r2SCAN+rVV10 predicts that the reaction Si-C + H2S → Si-SH + H-C of one molecule with one Si-C bond in hydrogenated amorphous silicon carbonitride (SiCN:H) with 39% H (modelled as Si36N22C28H54) (at one 1.89 Å bond picked for a low transition state and for a low product, with the attacked Si bonded to 1 H, 1 N and 2 C, and the leaving C to 1 H and 3 Si at angles of 90°, 110° and 146° to the bond, in the product) (remark: the glass is a bond-switching model) has a Bader atomic charge Q of the attacked silicon centre of 2.80 e, a q_Bader(leaving C) of -1.42 e, a Bader charge q of the S from the incoming molecule of -0.66 e and a Bader effective charge of the H atom that undergoes transfer of 0.01 e.

r2SCAN+rVV10 gives the reaction Si-CH3 + H2O → Si-OH + CH4 of one molecule with one Si-CH3 bond in porous OSG low-k dielectric (SiCOH) with Si:CH3 = 3:2 (represented by Si27C18O45H54) (at one 1.84 Å bond picked for a low product, with the attacked Si bonded to 3 O and 1 C, and the leaving C to 3 H and 1 Si at angles of 110°, 111° and 111° to the bond, before the molecule comes) (remark: the glass is a bond-switching model) a Bader atomic charge Q of the attacked silicon centre of 3.15 e and a q_Bader(leaving C) of -0.74 e.